Computed values

At the ωB97M-V//ωB97X-D3(BJ) level, the gas-phase dissociative electron attachment e⁻ + AlH(iPr) → AlH + iPr⁻ (remark: not checked against measurements) shows a thermochemical threshold energy at 0 K of 1.67 eV. At the ωB97M-V//ωB97X-D3(BJ) level, electron-impact cracking of ScCl2(NCO) gas to ScCl(NCO)⁺ + Cl + 2e⁻ (remark: not checked against measurements) shows a thermochemical threshold energy at 0 K of 12.10 eV.